Calculated properties

Compound  System  Functional  Remark  Minimum Al–Al bond length [Å]  Longest Al–Al bond length [Å]  Aluminum–fluorine bond distance to the adsorbate [Å]
clean Al(111)  surface Al atom (bonded to 6 Al, and to F of the adsorbate; 0.4 Å above the adsorbate-free surface's top heavy atom) beside intact adsorbed WF6, adsorbed at a surface density of 0.91 × 10¹⁴ per cm²  r2SCAN+rVV10  partly dissociated, with a bond stretched by over 18%; at best metastable, as a reacted form is lower  2.82  2.89  1.78